{"compound": "interstitial hydrogen near the interface between Al2O3 and Ge(001)", "system": "3.9 Å into Ge from interface 1, upper Ge(001)/Al2O3 interface, 2 Ge bonds at q = +1, 1 Ge bonds at q = -1", "method": "HISS", "remark": "one site in one model; the same calculation in HSE06 missed its lab check", "effective correlation energy U (charge 0) [eV]": -0.01}
{"compound": "reaction Si2H6* → 2 SiH3* on Ni/Si-terminated NiSi(111) precovered with 1.3 iPr-amd per nm²", "system": "1.54 nm² cell, iPr-amd: N,N'-diisopropylacetamidinate", "method": "RPBE//rev-vdW-DF2", "remark": "not checked against measurements; an adsorbed state may be short-lived", "reaction energy (each species adsorbed separately) [eV]": -0.79}
{"compound": "polar orthorhombic HfO2", "space_group": "Pca21, orthorhombic", "system": "(H_{i} + Ta_{Hf}) complex, charge -2, C1 symmetry, local vibrational mode: the 2nd highest of 3", "method": "HSE06 at r2SCAN's lattice", "harmonic wavenumber [cm-1]": 1334}
{"compound": "α-Al2O3", "space_group": "R-3c", "system": "N on O's site next to Zn on Al's site, charge 0, spin 1, about C1 symmetry", "method": "PBEsol on HSE06 geometries", "net spin on all the Al atoms [electrons]": 0.04, "net spin on all the N atoms [electrons]": 1.36, "net spin on all the O atoms [electrons]": 0.54, "net spin on all the Zn atoms [electrons]": 0.07}
{"compound": "protolytic elimination of HI from MoI4 + HCl to form MoClI3 in the gas phase", "method": "PBE0-D3(BJ)//ωB97X-D3(BJ)", "remark": "the same calculation in ωB97M-V missed its lab check on activation energies; part of the path wasn't followed, so the barrier may be higher", "activation enthalpy at 298 K (from separated reactants, triplet path) [kJ/mol]": 34.4}
{"compound": "subsurface N interstitial at the Si-terminated PtSi(011) surface", "system": "a, b, c labelled so that b < a < c, 1.3 N atoms per square nanometre, most stable site no deeper than 2.37 Å", "method": "r2SCAN+rVV10 on rescaled rev-vdW-DF2 geometries", "remark": "the same calculation in rev-vdW-DF2 missed its lab check on pure metals; a whole plane shifted sideways, so it may depend on the slab's size; reference state: metastable, as a structure with a displaced host atom lies lower", "energy relative to N on the surface [eV]": -0.27}
{"compound": "CH4 adsorption on the bare tetragonal-phase SrTiO3(001) slab, TiO2 termination", "system": "molecular adsorbate, areal density 0.83 nm⁻²", "method": "HSE06-D3//r2SCAN+rVV10", "remark": "the real surface's reconstruction is left out", "adsorption energy (negative if bound) [eV]": -0.29}
{"compound": "bare cubic TaN(100), distorted", "system": "O atom (in Cl4MoO; bonded to Mo, and to Ta of the surface) of reacted MoOCl4 (split into Cl4Mo (on N and Ta) and O (on Ta)), coverage 0.65 per nm²", "method": "r2SCAN ΔSCF on r2SCAN+rVV10 geometries", "remark": "its lab check passed, but had no case like this; the thin slab distorts; the surface is metastable, as it has a lower form; the slab is probably too thin, so it may be 0.4 eV off; other products may be lower", "core-level O 1s binding energy (from the Fermi level, calibrated to one measured line) [eV]": 530.26}
{"compound": "bare Mo(110)", "system": "one impact of a neutral 35 eV Ar atom, incident along the normal, aimed at a point 0.1 Å from the middle of the widest gap between the top atoms, on a line that passes 1.56 Å from Mo at the top and 1.72 Å from Mo at the top, slab at 0 K, at the moment of the greatest force on the projectile", "method": "PBEsol on r2SCAN geometries", "remark": "not checked against measurements; one trajectory, not a mean", "potential energy (relative to the slab at rest and the projectile far away) [eV]": 16.14}
{"compound": "Ti2N", "space_group": "P42/mnm, tetragonal", "system": "added Nb atom, kick-out configuration on an Ti site", "method": "r2SCAN", "magnetic moment of Nb [μB]": 0, "relaxation volume [Å³]": 13.7, "shortest Nb-N distance [Å]": 2.10}
{"compound": "amorphous indium-zinc oxide (2:1 In:Zn)", "system": "O atom (neighbours In at 2.10 Å (which has 6 O), In at 2.11 Å (6 O), Zn at 2.14 Å (5 O), In at 2.18 Å (4 O); 2.85 Å from the defect) at an O vacancy holding one H (charge 0; as H on metal; the missing O was bonded to 2 In and 1 Zn; nearest metals In at 2.1 Å, In at 2.2 Å, Zn at 2.8 Å, In at 3.5 Å and Zn at 3.7 Å)", "method": "HSE06 on r2SCAN geometries", "remark": "not checked against measurements; a learned potential made the glass; it may ionize in a larger cell; this form is never the stable one in HSE06", "isotropic ¹⁷O hyperfine coupling [MHz]": -81.0, "principal ¹⁷O hyperfine value (smallest in size) [MHz]": -69.0, "principal ¹⁷O hyperfine value (middle in size) [MHz]": -70.0, "principal ¹⁷O hyperfine value (largest in size) [MHz]": -105}
{"compound": "clean Co(0001) surface", "system": "C atom (bonded to H, 2 C and Co; one of 2 alike) of intact adsorbed CoCp2, adsorbed at an areal density of 1.19/nm²", "method": "r2SCAN ΔSCF on r2SCAN+rVV10 geometries", "remark": "its lab check passed, but had no case like this; partly dissociated, with a bond stretched by over 18%; at best metastable, as a reacted form is lower", "core-level C 1s binding energy (from the Fermi level, calibrated to one measured line) [eV]": 284.09}
{"compound": "missing O atom near the interface of Al2O3 with 4H-SiC(0001)", "system": "0.8 Å into the amorphous Al2O3 from interface 1, the Si face, (0001), of 4H-SiC against Al2O3, total charge +2, reaction: H in the O vacancy + H on a nearby anion → the vacancy + H2", "method": "r2SCAN", "remark": "one path at one site in one model; only H's modes are counted, with one too many at the saddle; not checked against measurements", "zero-point correction to the forward barrier (with hydrogen) [eV]": -0.153, "zero-point correction to the forward barrier (with deuterium) [eV]": -0.108, "zero-point correction to the reverse barrier (with hydrogen) [eV]": -0.021, "zero-point correction to the reverse barrier (with deuterium) [eV]": -0.015, "zero-point correction to the reaction energy (with hydrogen) [eV]": -0.131, "zero-point correction to the reaction energy (with deuterium) [eV]": -0.093}
{"compound": "the second intermediate in the aqueous cleavage of the Si-O bond of Si(OH)2F-OSiH3 (a cluster model of SiO2) by HF2⁻", "system": "6 further explicit waters, etchant at 1 mol/L, associative path; at this point: adduct", "method": "B3LYP-D4/C-PCM", "Si-O distance (bond to the leaving group) [Å]": 1.944}
{"compound": "OH-terminated α-quartz SiO2(0001) (geminal silanols, 9.7 OH/nm²)", "system": "etch step (*O)2SiF2 + HCl(g) + NH3(g) → (*O)SiClF2 + *OH + NH3(g) (HCl breaking the Si-O back bond, with NH3 as the proton's relay), in-plane cell area of 1.44 nm²", "method": "r2SCAN+rVV10", "remark": "not checked against measurements; a better way to the gas may need less", "desorption energy of the gaseous product [eV]": 0.63}
{"compound": "vacant C site near the interface of SiO2 on 4H-SiC(1-100)", "system": "4H-SiC side of interface 2, depth 1.2 Å, site with 4 Si neighbors", "method": "r2SCAN", "remark": "one site in one model; the same calculation in HSE06 missed its lab check", "effective correlation energy U (charge 0) [eV]": 1.26}